Computed values

[PBE] BaSrBi2Sb2 [Cm]: mean Sr-site bond distance (CN = 10) = 3.653 Å